CaRhF6 (R-3) / optPBE-vdW / average DOS within approximately ±0.2 eV of the Fermi level: 0.910 states/eV per atom / spin polarisation near the Fermi level: -98.07 % / largest local magnetic moment (spin contribution): 0.673 μ_B
hexagonal ZnHgSb (P63mc), on the lattice of ZnAuSb / PBEsol (remark: doubtful) / average DOS within approximately ±0.2 eV of the Fermi level: 0.327 states/eV per atom
tetragonal IrTi4Al5 (P4/mmm) / LDA / average DOS within approximately ±0.2 eV of the Fermi level: 0.817 states/eV per atom
hexagonal GST (P-3m1), +4.5% shear strain between [1-100] and [0001] / MS2 (remark: doubtful: the k-mesh, or the interpolation on it, may be too coarse) / average DOS within approximately ±0.2 eV of the Fermi level: 0.119 states/eV per atom
PdZnO2 (R-3m) / PBEsol / average DOS within approximately ±0.2 eV of the Fermi level: 0.671 states/eV per atom / Fermi velocity averaged over the Fermi surface: 3.788 10⁵ m/s
cubic MgZrPdZn (F-43m) / WC / average DOS within approximately ±0.2 eV of the Fermi level: 0.507 states/eV per atom / Fermi velocity averaged over the Fermi surface: 3.847 10⁵ m/s
hexagonal Zr3IrCu2Al3 (P-62m), at 12 GPa / LAK / average DOS within approximately ±0.2 eV of the Fermi level: 0.659 states/eV per atom
trigonal Pd2AuCoSn4 (P-3m1) / mBEEF / average DOS within approximately ±0.2 eV of the Fermi level: 0.513 states/eV per atom
tetragonal HfTa4W5 (P4/mmm), +1.2% shear strain between [100] and [001] / r²SCAN / average DOS within approximately ±0.2 eV of the Fermi level: 0.885 states/eV per atom / strain energy: 0.541 meV atom⁻¹ / σ_shear: 0.834 GPa
cubic Re3Si (Fm-3m) / r2SCAN+SOC / average DOS within approximately ±0.2 eV of the Fermi level: 0.718 states/eV per atom
MgIn2SiSe6 (R-3), on the lattice of MgLa2SiSe6 / vdW-DF-cx / average DOS within approximately ±0.2 eV of the Fermi level: 0.182 states/eV per atom
monoclinic Cu3Fe2Co (Pm), at 6 GPa / r²SCAN / average DOS within approximately ±0.2 eV of the Fermi level: 0.521 states/eV per atom / spin polarisation near the Fermi level: -43.62 % / largest local magnetic moment (spin contribution): 2.720 μ_B
Sr2CuPd3P4 (P-4m2), +3% biaxial strain in the (001) plane / MS1 (remark: doubtful) / average DOS within approximately ±0.2 eV of the Fermi level: 0.408 states/eV per atom
cubic Mo4CoRh (F-43m) / PBEsol / average DOS within approximately ±0.2 eV of the Fermi level: 0.871 states/eV per atom / spin polarisation near the Fermi level: -1.19 % / G_Hill: 84.86 GPa / modulus of elasticity (Hill average): 226.4 GPa / C11: 322.6 GPa / C12: 179.4 GPa
BaRu2Ge2 (Fddd), +3% biaxial strain in the (010) plane / SG4 / average DOS within approximately ±0.2 eV of the Fermi level: 0.299 states/eV per atom
rock-salt CdTe (Fm-3m), +1.5% biaxial strain in the (110) plane / SCAN / average DOS within approximately ±0.2 eV of the Fermi level: 0.437 states/eV per atom / Fermi velocity averaged over the Fermi surface: 5.317 10⁵ m/s / strain energy: 2.418 meV atom⁻¹ / average in-plane normal stress (+ tensile, − compressive): 1.218 GPa